| Formula | System | Functional | Remark | Work function [eV] |
|---|---|---|---|---|
| niobium tungsten selenide (NbWSe₄) | 2D form | DFT-PBEsol | - | 5.4 |
| CPbSiSn | 2D form | PW91 | doubtful | 4.4 |